Computed values

LaFeF6 in Fm-3m, (001) surface, 4.3 Å film by GGA-PBEsol → magnetic moment 0.62 μB/atom